formula, symmetry, system, functional, remark, Arrhenius activation energy of the c-axis mass-transport diffusion coefficient of complete formula units (not a tracer coefficient) at 300 °C [eV], "base-10 logarithm of the formula-unit diffusion coefficient for net, non-tracer transport parallel to c, in cm²/s, at 100 °C", "base-10 logarithm of the formula-unit diffusion coefficient for net, non-tracer transport parallel to c, in cm²/s, at 300 °C", "base-10 logarithm of the formula-unit diffusion coefficient for net, non-tracer transport parallel to c, in cm²/s, at 400 °C"
Al3Hf, No. 139, "stoichiometric crystal, D022 structure", RPBE + transition-state theory with r²SCAN vibrations, the same calculation in r2SCAN missed its lab check on diffusion in compounds; a lower path may exist, 4.24, -57.0, -37.1, -31.6